With HSE06 on r²SCAN+rVV10 geometries, we obtain for polar orthorhombic (Pca21) HfO2 with Y on 6.25% of the cation sites and H on 3.12% of the anion sites (stress-free, single Hf30Y2O62H2 special quasirandom structure, lowest-barrier path found without constraints for polarization reversal in 32 formula units) a calculated band gap (at the transition state) of 5.86 eV.